Computed values

Q: What does r2SCAN meta-GGA give for an interstitial H atom next to a missing B atom (H_{i}–v_{B}) in zinc blende BN (charge -2, C3v symmetry, local vibrational mode: the only one, mainly a stretch of N-H) (remark: the neighbours' giving way would lower it by roughly 1%)?
A: The anharmonic fundamental wavenumber (along this mode alone) is 2584 cm-1, the anharmonic first-overtone wavenumber is 4837 cm-1, the anharmonic fundamental wavenumber (with D in place of H) is 1953 cm-1, the anharmonic H/D wavenumber ratio is 1.323 and the anharmonic change of the wavenumber (from the harmonic one) is -10.0 %.

Q: What does r2SCAN meta-GGA give for P on In's site next to interstitial H in zinc-blende InP [F-43m] (charge +1, C3v symmetry, local vibrational mode: the highest of 9 found about its light atoms, mainly a stretch of P-H) (remark: further local modes may be missing)?
A: The anharmonic fundamental wavenumber (along this mode alone) is 2240 cm-1, the anharmonic first-overtone wavenumber is 4388 cm-1, the anharmonic fundamental wavenumber (with D in place of H) is 1626 cm-1, the anharmonic H/D wavenumber ratio is 1.378 and the anharmonic change of the wavenumber (from the harmonic one) is -4.1 %.